Computed values

Q: What does DFT (r2SCAN) give for BaMgZnS3 (Pmn21)?
A: The hydrostatic piezoelectric coefficient dh is 1.6 pC/N, the algebraically smallest principal piezoelectric strain constant under a polar-axis field is -14.5 pC/N, the largest shear component of the piezoelectric tensor dij is 28.9 pC/N, the maximum thickness-shear electromechanical coupling coefficient k² is 14.8 % and the sensor FOM (clamped thin film) is 9.8 GV/m.

Q: What does DFT (r2SCAN) give for rhombohedral NaNbO3 (R3c)?
A: The hydrostatic piezoelectric coefficient dh is 13.9 pC/N, the algebraically smallest principal piezoelectric strain constant under a polar-axis field is -0.9 pC/N, the largest shear component of the piezoelectric tensor dij is 172.4 pC/N and the maximum thickness-shear electromechanical coupling coefficient k² is 65.2 %.

Q: What does DFT (r2SCAN) give for rhombohedral perovskite BiAlO3?
A: The hydrostatic piezoelectric coefficient dh is 26.8 pC/N, the algebraically smallest principal piezoelectric strain constant under a polar-axis field is 4.6 pC/N, the largest shear component of the piezoelectric tensor dij is 138.7 pC/N, the maximum thickness-shear electromechanical coupling coefficient k² is 48.6 % and the sensor FOM (clamped thin film) is 7.1 GV/m.

Q: What does DFT (r2SCAN) give for Na4LiAgAl2F12 (R3)?
A: The hydrostatic piezoelectric coefficient dh is 15.8 pC/N, the algebraically smallest principal piezoelectric strain constant under a polar-axis field is -5.0 pC/N, the largest shear component of the piezoelectric tensor dij is 23.5 pC/N and the maximum thickness-shear electromechanical coupling coefficient k² is 12.1 %.

Q: What does DFT (r2SCAN) give for zinc aluminum titanium nitride (ZnAl2TiN4) (Pc)?
A: The hydrostatic piezoelectric coefficient dh is 1.2 pC/N, the largest shear component of the piezoelectric tensor dij is 7.0 pC/N and the maximum thickness-shear electromechanical coupling coefficient k² is 4.3 %.

Q: What does DFT (r2SCAN) give for SiO2 (Ama2)?
A: The hydrostatic piezoelectric coefficient dh is 0.3 pC/N, the algebraically smallest principal piezoelectric strain constant under a polar-axis field is -0.8 pC/N, the largest shear component of the piezoelectric tensor dij is 5.0 pC/N and the maximum thickness-shear electromechanical coupling coefficient k² is 1.9 %.

Task: estimate the DFT (r2SCAN) result for Zn(OH)2·H2O (P31c).
Answer: hydrostatic piezoelectric coefficient dh 8.4 pC/N, algebraically smallest principal piezoelectric strain constant under a polar-axis field -0.9 pC/N, largest shear component of the piezoelectric tensor dij 8.1 pC/N and maximum thickness-shear electromechanical coupling coefficient k² 1.7 %

Task: estimate the DFT (r2SCAN) result for calcium magnesium tungsten nitride (CaMg2WN4) (Pmn2_1).
Answer: hydrostatic piezoelectric coefficient dh 3.7 pC/N, algebraically smallest principal piezoelectric strain constant under a polar-axis field -8.5 pC/N, largest shear component of the piezoelectric tensor dij 18.3 pC/N and maximum thickness-shear electromechanical coupling coefficient k² 13.9 %

Task: estimate the DFT (r2SCAN) result for barium titanium oxide (BaTi2O5) (C2).
Answer: hydrostatic piezoelectric coefficient dh 3.9 pC/N, algebraically smallest principal piezoelectric strain constant under a polar-axis field -4.5 pC/N, largest shear component of the piezoelectric tensor dij 10.4 pC/N and maximum thickness-shear electromechanical coupling coefficient k² 2.3 %

Task: estimate the DFT (r2SCAN) result for AlO(OH) (Cmc21).
Answer: hydrostatic piezoelectric coefficient dh 6.2 pC/N, algebraically smallest principal piezoelectric strain constant under a polar-axis field 0.2 pC/N, largest shear component of the piezoelectric tensor dij 10.6 pC/N and maximum thickness-shear electromechanical coupling coefficient k² 15.9 %

Q: What does DFT (r2SCAN) give for HBO2 (P1)?
A: The hydrostatic piezoelectric coefficient dh is 7.1 pC/N, the largest shear component of the piezoelectric tensor dij is 18.2 pC/N, the maximum thickness-shear electromechanical coupling coefficient k² is 19.5 % and the sensor FOM (clamped thin film) is 29.7 GV/m.